DFT results

| crystal | symmetry | system | functional | result |
|---|---|---|---|---|
| Co3Si2Ge | P-3m1 | - | MS2 | density of states within about 0.4 eV of the Fermi level 0.234 states/eV per atom; spin polarisation near the Fermi level 6.40 %; largest spin moment on one atom 0.942 μB |
| GaCo2Cr | P4/mmm | neutral hydrogen interstitial, 32-atom cell | BEEF-vdW | density of states within about 0.4 eV of the Fermi level 0.861 states/eV per atom |
| SnPtLa | P31m | substitutional antimony on the tin site, 1 in 9 | HISS | density of states within about 0.4 eV of the Fermi level 0.304 states/eV per atom |
| Ba2Rh | P-3m1 | neutral Ba vacancy, 27-atom cell | r2SCAN | density of states within about 0.4 eV of the Fermi level 0.792 states/eV per atom |